## B2 In1 N1 Sb2 in No. 8
DFT (r2SCAN) results
cell parameter a: 6.358 angstrom
lattice parameter b: 3.664 angstrom
unit-cell parameter c: 9.085 angstrom
ρ_calc: 6.182 g/cm3
average nearest-neighbour interatomic distance: 2.014 angstrom
average distance between In and its 3 nearest neighbours: 2.240 angstrom

## Mo8 Ta1 in No. 139
DFT (r2SCAN) results
cell parameter a: 9.500 angstrom
unit-cell parameter c: 3.167 angstrom